First-principles data

## Mg2SnGeO6 (No. 146)
MACE-MPA-0 (machine-learned potential) results
compression modulus: 150 GPa

## NbW3Se8 (No. 25), neutral V_Se (site 4 of 4), 24-atom simulation cell, with respect to the elemental phases
SevenNet-0 (machine-learned potential) results
remark: doubtful: it includes the strain energy of another functional's geometry
ΔEf: 2.3 eV

## B2S2Te (No. 109), Ge_B, 1 out of 12
HSE03 results
remark: doubtful: the run may have ended in a false, metastable or unconverged electronic or spin state
calculated widest band gap in the vicinity of the Fermi level: 1.069 eV
calculated energy gap between occupied and unoccupied states: 0.000 eV
total spin moment per cell: 0.260 μ_B
largest atomic spin magnetic moment: 0.050 μ_B

## SiSn(010) slab (No. 8), slab thickness 4.2 Å, H-passivated
DFT (PBEsol) results
centre-to-centre vertical distance between the film's highest and lowest atoms other than hydrogen: 2.377 Å
d_min (non-H atoms only): 2.334 Å